Q: What does r2SCAN+rVV10 with HSE06 band edges + a hydrogenic model with r2SCAN's band mass give for interstitial Zn in B1 lead(II) selenide (remark: a lower state may be missing; spin-orbit coupling matters here, and is left out; this method missed its lab check)?
A: The transition level above valence band (+2/+1) is 0.72 eV, the transition level below conduction band (+2/+1) is 0.00 eV, the transition level above valence band (+1/0) is 0.72 eV and the transition level below conduction band (+1/0) is 0.00 eV.